First-principles data

## NbVCo (Amm2)
r²SCAN, for the best-conducting or the mean polarisation results
energy of the lowest plasmon for the best-conducting or the mean polarisation: 9.97 eV